Calculated properties

crystal, space group, case, experiment, functional, result
Ba2(O2)(OH)2, C2/m, -, -, r²SCAN, calculated bandgap 3.58 eV
Ru6Dy2Ca3NaSi6, P4mm, -, -, r²SCAN, formation energy per atom -0.76 eV atom⁻¹
AlGaCa2O5, Pnma, -, -, HSE06, net magnetization 0.00 μB per atom
2H-SiC, -, -, SiC (phase not stated): formation enthalpy = -15 kcal/mol (298 K), r²SCAN, formation energy per atom -0.29 eV atom⁻¹
rhombohedral AlLaO3, R-3c, V(O), -, "r2SCAN, against HSE06's band edges", "oxygen vacancy donor level below the conduction band minimum 1.37 eV; trap depth of the deepest defect level, relative to the nearest band edge 1.81 eV"
Ni2YP2, I4/mmm, -, -, r²SCAN, net magnetization 0.00 μB per atom
BiSbO2S, P21/m, -, -, r2SCAN+D4, bulk elastic modulus 27 GPa
Cu3Sc2InO6, P63/mcm, -, -, HSE06, calculated min. direct gap 3.16 eV; calculated fundamental gap including spin–orbit effects 3.15 eV
Ga4Ca3O9, Cmm2, -, -, HSE06, net magnetization 0.00 μB per atom
Co3FeSb4, C2/m, -, -, r²SCAN, bulk elastic modulus 77 GPa
AlFe2Si (211), Fm-3m, -, -, r²SCAN, vacuum work function 4.45 eV
TiBaSe3, Pnma, -, -, r2SCAN+rVV10, ρ_calc 5.49 g/cm3; energy relative to the most stable decomposition products 24 meV per atom; E_coh 4.78 eV atom⁻¹
Ba2Sr3V3O13, P63/m, -, -, r2SCAN+U, bulk elastic modulus 71 GPa
Li2Hf3Te7, R3, -, -, r²SCAN, mean atomic volume 29.9 Å³/atom
CuSb2Te, P-3m1, -, -, r2SCAN+D4, bulk elastic modulus 32 GPa
Ta14Te7Se19, R3, -, -, "a learned potential, on slabs that it relaxed and DFT didn't", "area-weighted surface energy of the Wulff shape (MLIP-relaxed slabs, no DFT relaxation) 0.62 J m-2; percentage area of the dominant form in the equilibrium habit, from slabs optimised with a machine-learned interatomic potential and not DFT 44 %; flatness of the equilibrium crystal shape from slabs relaxed with a machine-learning potential rather than DFT 2.59; elongation of the Wulff polyhedron based on surface slabs relaxed by a machine-learned force field instead of DFT 1; sphericity Ψ of the Wulff construction from slabs optimized with a machine-learned interatomic potential and not with DFT 0.80"
Sr8Ag7CuAs8O32, Cmm2, -, -, r2SCANh, formation energy per atom -1.82 eV atom⁻¹
Fe3Mn3As2P, P-62m, -, -, r²SCAN, formation energy per atom -0.34 eV atom⁻¹
Sn2CdHgLi4S8, P1, -, -, r2SCAN+rVV10, formation energy per atom -0.93 eV atom⁻¹
NaBTeO5, C2/c, -, -, r²SCAN, ε∞ (r2SCAN) 3.52
SnGe7, P63mc, -, -, r²SCAN, net magnetization 0.00 μB per atom
hexagonal ZrP, -, -, -, r²SCAN, shear modulus 86 GPa; elastic modulus (E) 215 GPa
RaCu4Se3, Cmcm, -, -, r²SCAN, bulk elastic modulus 58 GPa
Sc3Te4, I-43m, -, -, r²SCAN, formation energy per atom -1.40 eV atom⁻¹